## CaSiN2 (space group I-42d)
an optimally tuned hybrid results
calculated E_gap: 5.96 eV
experimental value: CaSiN2 (orthorhombic, Pbca): optical gap 4.16 eV (powder, diffuse reflection spectrum)

## Ca2Ag6Zn11 (space group R-3m, rhombohedral)
r²SCAN results
mean atomic volume: 17.0 Å³/atom